- RhAsS (space group Pmn2_1): DFT-r2SCAN volume 16.8 Å³/atom